Computed values

With ωB97M-V//r²SCAN+rVV10, we obtain for the reaction O-H* + Hf(NMe2)4 → O-Hf(NMe2)3* + HNMe2 (Hf(NMe2)4 = tetrakis(dimethylamido)hafnium) at a full inhibitor layer of butanethiol (bound by BuSH → C4H9S* + H*; 0.7 per nm²) on dried amorphous SiO2, with strained, exposed Si and 1.4 free OH per nm² (1.45 nm² cell) (remark: not checked against measurements; from a constrained structure, not a true saddle; one patch of a glass that a learned potential made; the slab has a lower form) a transition-state energy (relative to the separated reactants) of -1.02 eV and an activation barrier (from the adsorbed state) of 1.24 eV. Calculations on the reaction MoCl5 → MoCl4* + Cl* at a full inhibitor layer of aniline (bound by aniline → C6H6N* + ½ H2; 1.9 per nm²), less one molecule per cell, on clean Ru(0001) surface (simulation cell cross-section 1.57 nm²) with optB88-vdW//r²SCAN+rVV10 (remark: not checked against measurements; an unconfirmed saddle; other bonds change too) yield a transition-state energy (relative to the separated reactants) of -5.24 eV, an activation barrier (from the adsorbed state) of 0.14 eV and a shift of the transition-state energy by the inhibitor (inhibited less uninhibited surface, each at its best site) of -0.29 eV.